DFT results

## LaPdBi in P63mc
r2SCAN results
net spin moment: 0.0 Bohr magnetons per atom

## copper selenide Cu$_{2}$Se$_{3}$ in Pbam, spin polarisation off
r2SCAN+rVV10 results
calculated density: 5.89 g/cm^3
cohesive energy per atom: 3.41 eV/atom
total density of states (TDOS) at E$_{F}$: 0.463 per eV per atom

## FeSb$_{3}$O$_{6}$ in P2$_{1}$/c
r2SCAN+U+rVV10 results
cell volume per atom: 15 A^3/atom

## Lu-Co-In compound LuCoIn$_{2}$ in Cmcm, double counting: fixed, bands: r2scan, kelvin: 600
r2SCAN+DMFT at 600 K with a fixed double counting, paramagnetic results
gap in the paramagnetic DMFT spectral function: 0.0 eV
DMFT mass renormalization: 1.38
Sommerfeld parameter γ per f.u. in dynamical mean-field theory (DMFT): 9.4 mJ/(mol K²)
largest screened local moment along one axis from paramagnetic DMFT: 0.35 Bohr magnetons
max. local √⟨m_z²⟩ (DMFT): 1.41 Bohr magnetons

## cobalt molybdenum selenide CoMoSe$_{4}$ in Cm
r2SCAN+rVV10 results
calculated density: 6.62 g/cm^3
cohesive energy per atom: 4.12 eV/atom
total density of states (TDOS) at E$_{F}$: 0.257 per eV per atom

## SiS2-type BeCl$_{2}$
r2SCAN results
bulk modulus K: 8 GPa

## cobalt chromium telluride CoCr$_{3}$Te$_{6}$ in P$\bar{3}$1c
r2SCAN with spin-orbit coupling in second variation results
orbital magnetic moment of the most magnetic atom (r2SCAN): 0.012 Bohr magnetons

## TiNb$_{3}$PS$_{5}$ in P2$_{1}$, double counting: fixed, bands: pbesol, kelvin: 600
PBEsol+DMFT at 600 K with a fixed double counting, paramagnetic results
gap in the paramagnetic DMFT spectral function: 0.0 eV
DMFT mass renormalization: 1.29
Sommerfeld parameter γ per f.u. in dynamical mean-field theory (DMFT): 6.9 mJ/(mol K²)
largest screened local moment along one axis from paramagnetic DMFT: 0.32 Bohr magnetons
max. local √⟨m_z²⟩ (DMFT): 1.68 Bohr magnetons

## SiB$_{5}$C in Cm
r2SCANh results
E$_{form}$: 0.0 eV/atom

## Cs$_{3}$K$_{2}$Al$_{3}$TiF$_{18}$ in Cm
r2SCAN results
calculated density: 3.01 g/cm^3
decomposition energy (negative if stable): 49 meV atom⁻¹
cohesive energy per atom: 4.86 eV/atom

## ruthenium tungsten oxide RuWO$_{6}$ in P4/m
r2SCAN+rVV10 results
cell volume per atom: 13 A^3/atom

## BiNbSb2Te6 in P312
r2SCAN+rVV10 results
E$_{form}$: -0.3 eV/atom